[GGA-PBEsol] NaH (sodium hydride) (Fm3̄m), (001) slab, film 7.2 angstroms in thickness: distance between the film's outermost nuclei = 4.806 Å, shortest distance between two atoms = 2.385 Å
[GGA-PBE] cotunnite-type CaH2 (Pnma), (100) surface, 5.9 Å film: distance between the film's outermost nuclei = 4.984 Å, shortest distance between two atoms = 2.181 Å
[GGA-PBEsol] Na₄H₃F(110) surface (P4/mmm), film 7.1 angstroms in thickness: distance between the film's outermost nuclei = 4.833 Å, shortest distance between two atoms = 2.316 Å
[GGA-PBE] BaHCl (barium hydride chloride) (P4/nmm), (100) slab, film 8.8 angstroms in thickness: distance between the film's outermost nuclei = 6.700 Å, shortest distance between two atoms = 2.551 Å
[GGA-PBE] Rb5H4Cl (I4/mmm), (001) surface, 9.3 Å film: distance between the film's outermost nuclei = 6.677 Å, shortest distance between two atoms = 2.851 Å
[r²SCAN] alpha-quartz beryllium fluoride(0001) surface (P3₁21), film 8.8 angstroms in thickness: distance between the film's outermost nuclei = 7.777 Å
[GGA-PBEsol] NaAgH₂F₄(010) surface (C2/m), film 5.3 angstroms in thickness: distance between the film's outermost nuclei = 3.560 Å, shortest distance between two atoms = 1.089 Å
[GGA-PBEsol] ordered Cs₀.₅K₀.₅HF₂(100) surface (I422), film 11.9 angstroms in thickness: distance between the film's outermost nuclei = 10.67 Å
[GGA-PBEsol] MoSi2-type AlAu₂(001) surface, film 13.1 angstroms in thickness (remark: doubtful): distance between the film's outermost nuclei = 11.66 Å
[GGA-PBEsol] HInO₂(100) surface (Pmn2₁), film 6.6 angstroms in thickness: distance between the film's outermost nuclei = 5.305 Å, shortest distance between two atoms = 1.072 Å
[GGA-PBE] NaHFCl(112̄0) surface (R3m), film 10.2 angstroms in thickness: distance between the film's outermost nuclei = 8.512 Å, shortest distance between two atoms = 1.018 Å
[r²SCAN] NaHS (sodium hydrosulfide) (P2₁/m), (001) slab, film 11.6 angstroms in thickness: distance between the film's outermost nuclei = 8.888 Å, shortest distance between two atoms = 1.344 Å
[GGA-PBEsol] alpha-quartz GeO2 (P3121), (0001) surface, 13.3 Å film: distance between the film's outermost nuclei = 10.79 Å
[r²SCAN] monoclinic sodium hydroxide(010) surface, film 8.4 angstroms in thickness: distance between the film's outermost nuclei = 7.821 Å, shortest distance between two atoms = 0.964 Å
[GGA-PBE] B1 lithium hydride(110) surface, film 5.7 angstroms in thickness: distance between the film's outermost nuclei = 4.167 Å, shortest distance between two atoms = 1.862 Å
[r²SCAN] Li4NH (I41/a), (001) surface, 9.8 Å film: distance between the film's outermost nuclei = 9.090 Å
[GGA-PBEsol] AlH3 (R-3c), (11-20) surface, 4.4 Å film: distance between the film's outermost nuclei = 4.379 Å, shortest distance between two atoms = 1.598 Å
[GGA-PBE] TiCrH (Amm2), (010) surface, 4.8 Å film (remark: doubtful): distance between the film's outermost nuclei = 5.571 Å, shortest distance between two atoms = 1.712 Å
[GGA-PBEsol] intermetallic Mn₂FeSn(100) surface (Ama2), film 6.3 angstroms in thickness: distance between the film's outermost nuclei = 4.889 Å
[r²SCAN] CaGaGeH(112̄0) surface (P3m1), film 4.2 angstroms in thickness: distance between the film's outermost nuclei = 4.203 Å, shortest distance between two atoms = 1.651 Å
[GGA-PBEsol] ordered ZnS₀.₈Te₀.₂(100) surface (I4̄m2), film 5.9 angstroms in thickness (remark: doubtful: the cells may differ in a second way, such as a distortion that only some of them made, so their differences needn't come from the stated change): distance between the film's outermost nuclei = 4.668 Å
[GGA-PBE] CsCl-type cesium hydride(110) surface, film 10.9 angstroms in thickness: distance between the film's outermost nuclei = 8.165 Å, shortest distance between two atoms = 3.192 Å
[GGA-PBEsol] Cs₂HF(112̄0) surface (R3̄m), film 6.5 angstroms in thickness: distance between the film's outermost nuclei = 4.508 Å, shortest distance between two atoms = 2.803 Å
[GGA-PBE] MnTe₂ (manganese ditelluride) (Pa3̄), (001) slab, film 6.7 angstroms in thickness: distance between the film's outermost nuclei = 5.104 Å